DFT results

r2SCAN gives a Zn atom (bonded to 4 O; 3.82 Å from the defect) at interstitial H (charge +1; as a hydroxyl; nearest metals Zn at 2.3 Å, Zn at 2.3 Å, Zn at 2.5 Å, Zn at 2.6 Å and Zn at 2.6 Å) in amorphous GaZnO_x (Ga/Zn = 1/5) (remark: not checked against measurements; a learned potential made the glass; without the cell's charged background, about 0.2 eV higher per unit of positive charge; with the core hole its sign may differ) an initial-state Zn 1s binding-energy shift (relative to its element's mean in the defect-free film) of -0.20 eV and an initial-state Zn 1s binding-energy shift (relative to the same atom without the defect) of 0.07 eV.
harmonic transition-state theory on r2SCAN+rVV10//rev-vdW-DF2 predicts that the reaction Mo(PhEt)2* → Mo(PhEt)* + PhEt* on Mo(111) (PhEt: ethylbenzene) (remark: the same calculation in rev-vdW-DF2 missed its lab check on barriers) has a log10 of the backward rate constant in s⁻¹ (300 °C, per site at unit coverages) of -19.1 and a log10 of the reaction probability per collision from the gas (300 °C) of 0.0.
r2SCAN+rVV10//rev-vdW-DF2 predicts that SiH4* dissociation to SiH3* + H* over Si-precovered, Si-terminated Mo3Si(110) (8.9 adatoms/nm²) (surface cell area 1.35 nm²) (remark: not checked against measurements) has a reaction energy (each species adsorbed separately) of -1.16 eV.
PBEsol gives the band of the symmetric C-H stretch of CH3 bonded to Al (one mode per cell) at the reacting site after the step AlMe3 → AlMe2* + Me* on clean (111) surface of rhodium (cell area 1.0 nm²) (remark: the product may have lower forms) a mean length of the stretching bonds of 1.104 Å.
r2SCAN predicts that H_i–B_Be in wurtzite BeO (charge 0, Cs symmetry, atom: the defect's H, with 1 B and 2 Be as neighbours) has an on-site force constant (stiffest axis, with all other atoms held) of 31.7 eV/Å², an on-site force constant (middle axis, with all other atoms held) of 12.0 eV/Å², an on-site force constant (softest axis, with all other atoms held) of 9.92 eV/Å² and a harmonic zero-point energy with H less that with D of 113 meV.
HSE06 on r2SCAN geometries predicts that an O atom (bonded to 4 Zn; 3.36 Å from the defect) at an O vacancy (charge 0; the missing O was bonded to 4 Zn; nearest metals Zn at 1.6 Å, Zn at 1.7 Å, Zn at 1.8 Å, Zn at 2.0 Å and Zn at 3.4 Å) in amorphous In-Zn oxide (In:Zn = 1:5) (remark: such values missed their lab check; a learned potential made the glass) has a quadrupole coupling C_Q of ¹⁷O of -1.54 MHz.
r2SCAN on HSE06 geometries predicts that an Y_Ti center in rutile TiO2 (space group P42/mnm, #136) (charge 0, spin 1/2, about C1 symmetry, nucleus: O with 3 Ti at 1.93 to 2.04 Å, 2.73 Å from the atom with the most spin) (remark: in a test radical the isotropic part was over 25% off the all-electron value) has an isotropic ¹⁷O hyperfine coupling a of -8.13 MHz and an axial ¹⁷O hyperfine coupling b (A∥ = a + 2b) of -6.77 MHz.
rev-vdW-DF2 gives the TiSi2(131) surface step SiH3Br(ad) → SiH2Br(ad) + H(ad) (Strukturbericht C54, Si/Ti-terminated, cell edges a < b < c) (remark: not checked against measurements) a reaction energy (each species adsorbed separately) of -0.33 eV.